Calculated properties

Within r2SCAN, a complex of N-site O and N-site O (O_N–O_N) in AlN (C1 geometry, q = -2) is found to have a shortest O–Al bond length at the defect of 1.722 Å, an average O–Al bond length (2 bonds) for the defect O atom farther from its nearest Al of 1.767 Å and a total spin magnetic moment of 0 Bohr magnetons.